Calculations on an O atom (bonded to C; accepting an H bond from O) of intact adsorbed CO2 on amorphous InGaZnO$_{4}$ bearing 6.9 OH groups per square nanometer (0.86 nm⁻² coverage) with r²SCAN ΔSCF on r²SCAN+rVV10 geometries (remark: not checked against measurements; one small patch, and a learned potential made the glass; the surface is metastable, as it has a lower form; at best metastable, as a reacted form is lower; a bond of the surface opens) yield a ΔE$_{B}$(O 1s) relative to C-bonded O in CO$_{2}$ gas of -5.29 eV, an initial-state O 1s chemical shift referenced to C-bonded O in the free CO$_{2}$ molecule of -3.06 eV and a screening contribution to the O 1s binding energy shift with respect to O bound to C in gaseous CO$_{2}$ of -2.23 eV.

With HSE06 ΔSCF on r²SCAN geometries, we obtain for interstitial C in alpha-quartz SiO2 (space group P3221) (charge -2, atom: O with 1 C at 1.45 Å and 1 Si at 1.72 Å, part of the defect) (remark: such values missed their lab check) an O 1s binding energy shift with respect to the pristine bulk of -4.21 eV.